A surface Zn atom (bonded to 3 O, and to O of the adsorbate; level with the adsorbate-free surface's top heavy atom; Zn-O 1.93 to 2.07 Å, Zn-adsorbate O 1.94 Å) beside reacted HCOOH (split into CHO2 (on Zn) and H (on O)) on pristine (10$\bar{1}$0)-oriented slab of wurtzite-phase ZnO (adsorbate coverage of 0.75 per nm²) was studied in PBEsol ΔSCF on r²SCAN+rVV10 geometries (remark: other products may be lower), where its Zn 2p3/2 binding energy shift relative to the substrate peak equals 0.64 eV. Within r²SCAN ΔSCF on r²SCAN+rVV10 geometries, a Zn atom (in C2H5Zn; bonded to C, and to 2 O and Ga of the surface) of reacted ZnEt2 (split into C2H5Zn (on Ga and O) and C2H5 (on Ga)) on bare (010)-oriented β-Ga$_{2}$O$_{3}$ surface (adsorbate coverage of 0.73 per nm²) (remark: not checked against measurements; the surface is metastable, as it has a lower form; other products may be lower) is found to have a Zn 2p3/2 XPS shift relative to Zn bonded to 2 C in diethylzinc vapor of 0.22 eV, an initial-state part of the Zn 2p3/2 shift (relative to Zn bonded to 2 C in gaseous ZnEt2) of 1.39 eV and a final-state (screening) part of the Zn 2p3/2 shift (relative to Zn bonded to 2 C in gaseous ZnEt2) of -1.17 eV. Within PBEsol ΔSCF on r²SCAN+rVV10 geometries, a surface Zn atom (bonded to 3 O, and to N of the adsorbate; 1.0 Å below the adsorbate-free surface's top heavy atom) beside intact adsorbed (3-dimethylaminopropyl)dimethylindium on amorphous InGaZnO4 with 6.9 OH per nm² (coverage 0.86 per nm²) (remark: its lab check passed, but had no case like this; one small patch, and a learned potential made the glass; the surface is metastable, as it has a lower form; partly dissociated, with a bond stretched by over 18%; a bond of the surface opens) is found to have a Zn 2p3/2 binding energy shift relative to the substrate peak of 0.18 eV. A Zn atom (bonded to 5 O and Sn of the surface) of the adsorbed product of the step O-H* + O-ZnEt* → (O)2Zn* + C2H6 (earlier: ZnEt2 binds at O-H and loses Et as C2H6) on rutile SnO$_{2}$(110) hydroxylated to 4.7 terminal OH and 4.7 bridging OH per nm² (adsorbate coverage of 0.78 per nm²) was studied in PBEsol ΔSCF on r²SCAN+rVV10 geometries (remark: not checked against measurements; the product may have lower forms), where its Zn 2p3/2 XPS shift relative to Zn bonded to 2 C in diethylzinc vapor equals -0.79 eV.